| Compound | Symmetry | System | Method | Remark | Result |
|---|---|---|---|---|---|
| KMgP3O9 | P-6c2 | electrons | r2SCAN with spin–orbit coupling | - | Seebeck coefficient S at T = 600 K and doping concentration 1e+18 cm⁻³ -500 μV K⁻¹; Seebeck coefficient S at T = 600 K and doping concentration 1e+19 cm⁻³ -304 μV K⁻¹; Seebeck coefficient S at T = 600 K and doping concentration 1e+20 cm⁻³ -130 μV K⁻¹ |
| DyAuGe | P63mc | holes | r2SCAN with spin–orbit coupling | The undoped crystal's own electrons and holes change the coefficient by 10 μV/K or more up to 10²⁰ per cm³ at 300 K, up to 10²⁰ at 600 K and up to 10²⁰ at 900 K, and the second set's often at heavier doping and lower temperature too. Those values, of which some even have their sign reversed, hang on the overlap, and on giving electrons and holes the same relaxation time. r2SCAN can close a real gap. In the DFT code and without spin-orbit coupling, HSE06 gives these bands no gap | Seebeck coefficient S at T = 600 K and doping concentration 1e+18 cm⁻³ -27 μV K⁻¹; Seebeck coefficient S at T = 600 K and doping concentration 1e+19 cm⁻³ -25 μV K⁻¹; Seebeck coefficient S at T = 600 K and doping concentration 1e+20 cm⁻³ -10 μV K⁻¹; Seebeck coefficient S at T = 600 K and doping concentration 1e+21 cm⁻³ 32 μV K⁻¹ |
| Zr3CrS8 | R-3m, #166 | at a temperature of 600 K | r2SCAN+rVV10 | metallic, and in good metals electrons carry most of the heat; the lattice part leaves out scattering by electrons, so may be too high | lattice component of thermal conductivity (κl) 2.4 W/(m·K); isotopically pure κph 2.4 W/(m·K); κL at 100 nm grain size 1.8 W/(m·K); lattice thermal diffusivity 1.3 mm²/s; ρc_v 1.84 MJ/(m³ K); heat-capacity-weighted anharmonic linewidth (% of frequency) 6.4 |
| PdAgO2 | P2/m, #10 | hole transport | HSE06 with spin–orbit coupling | - | Seebeck coefficient S at T = 900 K and doping concentration 1e+18 cm⁻³ 664 μV K⁻¹; Seebeck coefficient S at T = 900 K and doping concentration 1e+19 cm⁻³ 566 μV K⁻¹; Seebeck coefficient S at T = 900 K and doping concentration 1e+20 cm⁻³ 370 μV K⁻¹; Seebeck coefficient S at T = 900 K and doping concentration 1e+21 cm⁻³ 183 μV K⁻¹ |